Computed values

La₂NiPdCu (P2₁/m)
functional: DFT-r2SCAN
G: 15.2 GPa
elastic modulus: 41.7 GPa
ν: 0.37
crystal density: 7.70 g/cm³
K: 52.7 GPa
universal anisotropy index (5G_V/GR + KV/KR − 6): 2.0

CaLa₆In₅ (Immm)
functional: DFT-r2SCAN
G: 13.3 GPa
elastic modulus: 36.4 GPa
ν: 0.36
crystal density: 6.27 g/cm³
K: 44.4 GPa
universal anisotropy index (5G_V/GR + KV/KR − 6): 11